With BEEF-vdW, we obtain for ZrVMo (space group Imma) (remark: doubtful: it includes the strain energy of another functional's geometry) a formation energy of -0.11 eV/atom.

Calculations on IrPt2Cu (space group Pmmm) with r²SCAN yield a density of states within about 0.2 eV of the Fermi level of 1.016 states/eV per atom, a mean Fermi velocity of 3.041 10⁵ m/s, a shear modulus (Hill average) of 92.05 GPa, a Young's modulus (Hill average) of 247.6 GPa, a Poisson's ratio (Hill average) of 0.345 and a longitudinal speed of sound in a polycrystal of 4.536 km/s.

Calculations on ZnSc2SnN4 (space group I-4) with TM yield a volume of 14.0 Å³/atom.

Calculations on Cd2Zr3O8 (space group C2/m) with LDA yield a volume of 13.7 Å³/atom.

Calculations on Na2HfZr3N6 (space group Cm) with SOGGA (remark: doubtful) yield a hole mass (harmonic mean over directions) of 0.471 m_e.

Calculations on hexagonal FeGe (uniaxial strain ε = -2.4% along [1-100]) with GGA-PBEsol yield a density of states within about 0.2 eV of the Fermi level of 0.777 states/eV per atom, a spin polarisation near the Fermi level of -58.64 %, a largest spin moment on one atom of 1.510 μB, an energy relative to the unstrained cell of 5.712 meV/atom and a uniaxial stress, positive in tension of -5.433 GPa. Measurements on unstrained FeGe (hexagonal, P6/mmm) find an ordered moment of 1.67 μB (for Fe, 4.2 K).

Calculations on Ga5Al2PAs6 (space group R3m) with PET-OMAD-S+D3(BJ) (machine-learned potential) yield an elastic constant C44 of 32.59 GPa, a Poisson's ratio (Hill average) of 0.278, a Vickers hardness (empirical estimate) of 5.713 GPa, a longitudinal speed of sound in a polycrystal of 5.050 km/s, a transverse speed of sound in a polycrystal of 2.800 km/s and an elastic Debye temperature of 332.9 K.

Calculations on cristobalite-type AlPO4 (space group I-4) (uniaxial strain ε = +0.75% along [100]) with N12-SX yield a calculated smallest direct gap of 7.677 eV, an energy relative to the unstrained cell of -0.097 meV/atom and a uniaxial stress, positive in tension of 0.359 GPa.

With GGA-PBEsol, we obtain for alpha-Ge3N4 a highest zone-centre vibration of the computed cell of 875.7 cm⁻¹.

Calculations on BaAs2Bi (space group C2/m) with r²SCAN yield a volume of 31.9 Å³/atom.

With HSE, we obtain for In2B2O4SeS (space group Cm) a calculated band gap of 2.32 eV.

With r²SCAN, we obtain for Hf3ZrO8 (space group P1) a calculated band gap of 4.65 eV.

Calculations on TaW3Mo4 (space group Pmmm) (+1.5% equibiaxial strain in (100)) with GGA-PBEsol (remark: doubtful) yield an energy relative to the unstrained cell of 12.57 meV/atom.

With r²SCAN, we obtain for ZnGa2SnN4 (space group I-42m) an electron effective mass of 0.12 m_e.

With GGA-PBEsol, we obtain for Hg3MoN4 (space group Pmn21) a bulk modulus of 116 GPa.

Calculations on tetragonal CHN (at 4.5 GPa) with HSE06+D3 yield a calculated smallest direct gap of 7.575 eV.